Task: estimate the RPBE result for orthorhombic TiNbB2(0 0 1) [Amm2] (remark: on the Nb side of (001), next to Nb).
Answer: dissociation barrier of adsorbed NH3 (RPBE) 0.61 eV, RPBE transition-state energy for NH3 dissociation -0.1 eV and final-state energy EFS for NH3 dissociation (adjacent fragments, RPBE) -1.86 eV

Q: What does RPBE give for Heusler Ni2HfGa(1 1 0) (remark: on (110), N next to Hf, H to Hf and Ni)?
A: The dissociation barrier of adsorbed NH3 (RPBE) is 0.81 eV and the RPBE transition-state energy for NH3 dissociation is -0.171 eV.